DFT results

Zn5CN2 (I-4m2, #119)
functional: r2SCAN+rVV10
theoretical density: 5.57 g/cm³
E_hull (compound itself excluded from the hull): 38 meV/atom
cohesive energy (E_coh): 3.26 eV/atom
density of states at the Fermi level: 0.12 per eV per atom

Ba3BiSnO4 (P-1)
functional: r2SCAN
theoretical density: 5.44 g/cm³
E_hull (compound itself excluded from the hull): 105 meV/atom
cohesive energy (E_coh): 4.74 eV/atom

RhBa3As3 (Pnma, #62)
functional: r2SCAN
theoretical density: 5.63 g/cm³
E_hull (compound itself excluded from the hull): 151 meV/atom
cohesive energy (E_coh): 3.94 eV/atom
density of states at the Fermi level: 0.41 per eV per atom

BiCsTe2 (R-3m, #166)
functional: r2SCAN+rVV10
theoretical density: 6.14 g/cm³
E_hull (compound itself excluded from the hull): -25 meV/atom
cohesive energy (E_coh): 2.83 eV/atom

Mn2Ca2P3H (Cmcm, #63)
functional: r2SCAN
theoretical density: 3.11 g/cm³
E_hull (compound itself excluded from the hull): 32 meV/atom
cohesive energy (E_coh): 3.81 eV/atom

Ru3Se5F2 (P21/c, #14)
functional: r2SCAN+rVV10
theoretical density: 7.15 g/cm³
E_hull (compound itself excluded from the hull): 71 meV/atom
cohesive energy (E_coh): 4.36 eV/atom
density of states at the Fermi level: 0.21 per eV per atom

Ge2Se5 (C2221, #20)
functional: r2SCAN+rVV10
theoretical density: 4.59 g/cm³
E_hull (compound itself excluded from the hull): 23 meV/atom
cohesive energy (E_coh): 3.33 eV/atom

RuOI2 (Immm, #71)
functional: r2SCAN+rVV10
theoretical density: 6.30 g/cm³
cohesive energy (E_coh): 3.60 eV/atom
density of states at the Fermi level: 0.111 per eV per atom